DFT results

At the r²SCAN level, Ba2Ag3Zn2 (#12) shows a shortest Ag–Zn distance of 2.70 Å, a nearest-neighbour spacing d(Ag–Ag) of 2.79 Å and a shortest Ba–Zn distance of 3.37 Å. At the r²SCAN level, TaMoSi (#189) shows a shortest Mo–Si distance of 2.44 Å and a shortest Ta–Si distance of 2.68 Å. At the r²SCAN level, Sc2Ag4Zn5 (#69) shows a nearest-neighbour spacing d(Zn–Zn) of 2.53 Å, a shortest Ag–Zn distance of 2.59 Å and a shortest Sc–Ag distance of 2.97 Å. At the r²SCAN+rVV10 level, LaZrSb (P4/nmm) shows a shortest Zr–Sb distance of 3.03 Å and a shortest La–Sb distance of 3.27 Å. According to r²SCAN+rVV10, C16H18O4 (#14) has a shortest H–O distance of 0.98 Å, a shortest C–H distance of 1.08 Å, a shortest C–O distance of 1.36 Å and a nearest-neighbour spacing d(C–C) of 1.38 Å. According to r²SCAN, ScFe3Ge2 (#191) has a shortest Fe–Ge distance of 2.45 Å and a shortest Sc–Ge distance of 2.93 Å. At the r²SCAN level, Ta2Nb2C3 (#12) shows a shortest Ta–C distance of 2.15 Å and a shortest Nb–C distance of 2.17 Å. According to r²SCAN, Ba2CeBiO6 (R-3) has a shortest Bi–O distance of 2.23 Å, a shortest Ce–O distance of 2.23 Å and a shortest Ba–O distance of 2.72 Å.